PBEsol predicts that MgPbHg2S4 in I-42m has a ΔHf of -0.51 eV per atom. PET-OMat-S (machine-learned potential) gives TiTaAl2 in P2/m a ΔHf of -0.14 eV per atom.